First-principles data

monoclinic Ga₂GePbY₃ (Cm)
functional: PET-OMAD-S (machine-learned potential)
lowest optical phonon at the zone centre (negative if imaginary): 56.21 cm⁻¹

cubic CuPtScSn (F4̄3m)
functional: PET-OMat-S (machine-learned potential)
lowest optical phonon at the zone centre (negative if imaginary): 72.40 cm⁻¹

cubic Na₃Zn (Fm3̄m)
functional: r²SCAN
lowest optical phonon at the zone centre (negative if imaginary): 74.01 cm⁻¹

monoclinic AlRbS₂ (C2/c)
functional: GGA-PBEsol
lowest optical phonon at the zone centre (negative if imaginary): 29.30 cm⁻¹
onset of strong absorption (10 per μm): 4.331 eV
reflectance at 589 nm: 13.12 %
refractive index at 589 nm: 2.136
extinction coefficient at 589 nm: 0.000
refractive index at 193 nm: 2.481

tetragonal Cl₂F₂KRu (P4/mmm)
functional: MACE-MPA-0 (machine-learned potential)
lowest optical phonon at the zone centre (negative if imaginary): 30.55 cm⁻¹

BaSr3Ti4O12 (Amm2)
functional: MACE-MPA-0 (machine-learned potential)
lowest optical phonon at the zone centre (negative if imaginary): -91.75 cm⁻¹

orthorhombic Fe₃Ni₅ (Cmmm)
functional: EAM (force field)
lowest optical phonon at the zone centre (negative if imaginary): 112.8 cm⁻¹

tetragonal NiPt₂Sn (P4/mmm)
functional: optB86b-vdW
lowest optical phonon at the zone centre (negative if imaginary): 73.01 cm⁻¹

IrCuN4 (Cmmm)
functional: HISS
lowest optical phonon at the zone centre (negative if imaginary): -280.9 cm⁻¹

tetragonal AgGa₂Ta (P4/mmm)
functional: PET-OMat-S (machine-learned potential)
lowest optical phonon at the zone centre (negative if imaginary): 90.29 cm⁻¹

orthorhombic Cr₄Ir₄Mn (Imm2)
functional: MACE-MPA-0 (machine-learned potential)
remark: not the ground state
lowest optical phonon at the zone centre (negative if imaginary): 74.24 cm⁻¹

tetragonal Bi₂LaY (P4/mmm)
functional: r²SCAN
lowest optical phonon at the zone centre (negative if imaginary): 48.21 cm⁻¹

monoclinic C₄H₁₀Se (P2₁), pressurized to 4 GPa
functional: r²SCAN+D3(BJ)
lowest optical phonon at the zone centre (negative if imaginary): 47.36 cm⁻¹

rhombohedral Ag₃PdSr₄ (R3̄m)
functional: GGA-PBEsol
lowest optical phonon at the zone centre (negative if imaginary): 47.60 cm⁻¹

tetragonal CrIr₂Ru (P4/mmm)
functional: MACE-MPA-0 (machine-learned potential)
lowest optical phonon at the zone centre (negative if imaginary): 107.1 cm⁻¹

rhombohedral La₄Pb₃ (R3̄)
functional: PET-MAD-S 1.6 (machine-learned potential)
lowest optical phonon at the zone centre (negative if imaginary): 33.00 cm⁻¹